Simulation summary

- Fe3O2(O2)3 (R-3m): r²SCAN+U heat of formation -0.90 eV/atom
- La2CuGaSe5 (Cmc2_1): r²SCAN+rVV10 heat of formation -1.51 eV/atom
- LiAg2NpCl8 (P2/m): r²SCAN+rVV10 heat of formation -1.51 eV/atom
- C14H12O5S (P-1): r²SCAN+rVV10 heat of formation -0.25 eV/atom
- Sr2Ca(AsO4)2 (R-3m): r²SCAN heat of formation -2.49 eV/atom
- La3Mg2Pd4 (C2/m): r²SCAN heat of formation -0.72 eV/atom
- 6H-RbMnCl3: r²SCAN+U+rVV10 heat of formation -1.93 eV/atom; vs experiment: formation enthalpy -224.7 kcal/mol (hexagonal, hexagonal BaTiO3 type, 298 K, solution calorimetry)
- AgV2(P2O7)2 (P-1): r²SCAN+U heat of formation -2.37 eV/atom
- ZrTiSbP (P6_3mc): r²SCAN heat of formation -1.14 eV/atom
- BaCu6P2 (P4/mmm): r²SCAN heat of formation -0.38 eV/atom
- Nb4Mo2Sn3C3 (C2/c): r²SCAN heat of formation -0.32 eV/atom
- Ag2AuF (R3m): r²SCAN heat of formation -0.64 eV/atom
- Ca2Fe2Ni15 (R-3m): r²SCAN heat of formation -0.07 eV/atom
- Mn3Pd7 (C2/m): r²SCAN heat of formation -0.41 eV/atom
- Ti13Ge3 (Pmm2): r²SCAN heat of formation -0.30 eV/atom
- Sr8AsP3Cl4 (R-3m): r²SCAN+rVV10 heat of formation -1.98 eV/atom